{"formula": "Rb2TlCO3F", "sg": "P21/m", "xc": "GGA-PBEsol", "remark": "doubtful: the cell and its end members may not have kept one structure", "energy of mixing from Tl3CO3F and Rb3CO3F in the P63/m structure [meV/atom]": -16.00}
{"formula": "intermetallic La2PdIrMg4", "sg": "Amm2", "xc": "HSE12+SOC", "theoretical band gap [eV]": 0.0}
{"formula": "BiPO4 (bismuth phosphate)", "sg": "Cmcm", "xc": "HSE", "theoretical smallest direct gap [eV]": 5.466}
{"formula": "CsCd4P2As", "sg": "P4/mmm", "xc": "r²SCAN", "lowest optical phonon at the zone centre (negative if imaginary) [cm⁻¹]": 36.50}
{"formula": "Na2TiF6 (sodium hexafluorotitanate)", "sg": "P-62m", "xc": "HSE", "theoretical band gap [eV]": 5.9}
{"formula": "Ga2SnSiSe2", "sg": "R3m", "xc": "rVV10", "volume [Å³ per atom]": 27}
{"formula": "intermetallic CaZn2Al2", "sg": "I4/mmm", "xc": "r2SCAN+rVV10", "density of states within about 0.2 eV of the Fermi level [states/eV per atom]": 0.329}
{"formula": "intermetallic RuRhPt2", "sg": "P4/mmm", "xc": "GGA-PBEsol", "elastic Debye temperature [K]": 397.8}
{"formula": "SrTlSCl", "sg": "R3m", "xc": "sX-LDA", "theoretical band gap [eV]": 3.0}
{"formula": "AcAg2BSe4", "sg": "I222", "xc": "HSE", "theoretical band gap [eV]": 1.1}
{"formula": "intermetallic SrMgNiGa", "sg": "R3m", "xc": "HSE", "volume [Å³ per atom]": 24}
{"formula": "Hf2Ge (hafnium germanide)", "sg": "I4/mcm", "case": "uniaxial strain ε = +3% along [100]", "xc": "HSE", "volume [Å³ per atom]": 20}
{"formula": "intermetallic ZrAgZn2", "sg": "Fm-3m", "xc": "DFT-LDA", "lowest optical phonon at the zone centre (negative if imaginary) [cm⁻¹]": 131.7}
{"formula": "La3Zn2Si (lanthanum zinc silicide)", "sg": "Cmmm", "case": "lattice parameters set to La3Zn2Ga values", "xc": "GGA-PBEsol", "electron-phonon coupling constant λ": 0.797, "electrons' mean free path at 300 K [nm]": 2.206}
{"formula": "Ca4GeS5", "sg": "I4", "xc": "r²SCAN", "remark": "without LO-TO splitting", "top optical phonon [cm⁻¹]": 258}
{"formula": "MgZr3N (magnesium zirconium nitride)", "sg": "Pmmm", "case": "under biaxial strain of -3.6% in the (100) plane", "xc": "r²SCAN", "lattice constant a [Å]": 3.392, "lattice constant b [Å]": 4.267, "lattice constant c [Å]": 6.257, "density [g/cm³]": 5.721, "mean distance to the nearest neighbour [Å]": 2.383, "shortest distance from Zr to its first shell of neighbours [Å]": 2.133}
{"formula": "BiSbV2O8", "sg": "P2", "case": "under biaxial strain of +4.5% in the (100) plane", "xc": "HSE", "theoretical band gap [eV]": 3.6}
{"formula": "zinc-blende BP", "sg": "F-43m", "xc": "r2SCAN0", "theoretical band gap [eV]": 2.8, "observed": "band gap = 2.0 eV (zinc blende)"}
{"formula": "intermetallic Y3Mg", "sg": "Pm-3m", "xc": "DFT-LDA", "density of states within about 0.2 eV of the Fermi level [states/eV per atom]": 1.566, "mean Fermi velocity [10⁵ m/s]": 2.261}
{"formula": "intermetallic TaNi5", "sg": "F-43m", "case": "uniaxial strain ε = +1.2% along [111]", "xc": "r²SCAN", "remark": "without LO-TO splitting", "top optical phonon [cm⁻¹]": 457}
{"formula": "BaSrZrS4 (barium strontium zirconium sulfide)", "sg": "P2_1/m", "xc": "GGA-PBEsol", "energy of formation [eV per atom]": -1.9}
{"formula": "intermetallic Pt9Al2In", "sg": "P-3m1", "xc": "GGA-PBEsol", "lowest optical phonon at the zone centre (negative if imaginary) [cm⁻¹]": 38.09}
{"formula": "ordered W0.5Mo0.5Si", "sg": "P4mm", "xc": "r²SCAN", "volume [Å³ per atom]": 14}
{"formula": "D022 titanium trialuminide", "xc": "RPA@r2SCAN", "energy of formation [eV per atom]": -0.4, "observed": "formation enthalpy = -34 kcal/mol"}
{"formula": "Li2MgZnN2 (lithium magnesium zinc nitride)", "sg": "R3m", "case": "sheared by +4.5% between the [11-20] and [1-100] axes", "xc": "r²SCAN", "energy relative to the unstrained cell [meV/atom]": 5.714, "shear stress [GPa]": 4.116}
{"formula": "intermetallic ZrAuGa", "sg": "F-43m", "xc": "GGA-PBEsol", "bulk modulus [GPa]": 131}
{"formula": "Sc2O2Se", "sg": "P-3m1", "xc": "rSCAN", "theoretical band gap [eV]": 1.4}
{"formula": "GdScCu2O2Te2", "sg": "P4mm", "xc": "GGA-PBEsol", "bulk modulus [GPa]": 84}
{"formula": "intermetallic Mg2CdPd3Zn2", "sg": "Immm", "xc": "GGA-PBEsol", "density of states within about 0.4 eV of the Fermi level [states/eV per atom]": 0.254, "shear modulus (Hill average) [GPa]": 46.72, "Young's modulus (Hill average) [GPa]": 123.2, "highest zone-centre vibration of the computed cell [cm⁻¹]": 272.4, "energy of mixing from Mg3Pd3Zn2 and Cd3Pd3Zn2 in the Immm structure [meV/atom]": -22.75, "Poisson's ratio (Hill average)": 0.319}
{"formula": "TiSi2-type RuAl2", "case": "under biaxial strain of -1% in the (001) plane", "xc": "GGA-PBEsol", "lowest optical phonon at the zone centre (negative if imaginary) [cm⁻¹]": 135.6}
{"formula": "ordered AgIn0.5Ga0.5", "sg": "P4/mmm", "xc": "r2SCAN+rVV10", "energy of formation [eV per atom]": 0.0}
{"formula": "MgAl2Se4 (magnesium aluminum selenide)", "sg": "Fd-3m", "xc": "r2SCAN+D3(BJ)", "mean electronic relative permittivity": 6.062, "long-wavelength refractive index (mean over directions)": 2.462, "birefringence (extraordinary less ordinary index)": 0.000}